DFT results

clean AlN(10-10), neutral Ga atom on Al's site, 1.23 nm² cell by rev-vdW-DF2//r²SCAN+rVV10 (remark: r2SCAN+rVV10 missed its lab check) => E(top layer) − E(layer 6) -0.37 eV, segregation energy from the sixth atomic layer to the second atomic layer, negative if favourable 0.08 eV, ΔE_seg(L6→L3), negative for favourable segregation -0.04 eV, E(layer 4) − E(layer 6) -0.01 eV
clean (10-10) face of GaN, neutral C atom on N's site, 1.32 nm² cell by r²SCAN+rVV10 (remark: this method missed its lab check) => E(top layer) − E(layer 6) -0.79 eV, segregation energy from the sixth atomic layer to the second atomic layer, negative if favourable -0.56 eV, ΔE_seg(L6→L3), negative for favourable segregation -0.37 eV, E(layer 4) − E(layer 6) -0.11 eV
pristine mixed-dimer-terminated InP(001)-2×4, neutral Ge atom on In's site, 2.77 nm² cell by rev-vdW-DF2//r²SCAN+rVV10 (remark: r2SCAN+rVV10 missed its lab check) => E(top layer) − E(layer 6) -0.39 eV, segregation energy from the sixth atomic layer to the second atomic layer (a fourfold site next to one cation) (negative if favourable) -0.48 eV, segregation energy from the sixth atomic layer to the second atomic layer (a fourfold site next to two cations) (negative if favourable) -0.61 eV, segregation energy from the sixth atomic layer to the second atomic layer (a threefold site next to one cation) (negative if favourable) -0.46 eV, E(layer 4) − E(layer 6) -0.33 eV
clean (10-10) face of InN, neutral Ga atom on In's site, 1.61 nm² cell by r²SCAN+rVV10 (remark: this method missed its lab check) => E(top layer) − E(layer 6) -0.26 eV, segregation energy from the sixth atomic layer to the second atomic layer, negative if favourable -0.22 eV, ΔE_seg(L6→L3), negative for favourable segregation 0.00 eV, E(layer 4) − E(layer 6) -0.03 eV
clean (10-10) face of GaN, neutral Y atom on Ga's site, 1.32 nm² cell by r²SCAN+rVV10 (remark: this method missed its lab check) => E(top layer) − E(layer 6) -1.61 eV, segregation energy from the sixth atomic layer to the second atomic layer, negative if favourable -0.28 eV, ΔE_seg(L6→L3), negative for favourable segregation -0.33 eV, E(layer 4) − E(layer 6) -0.04 eV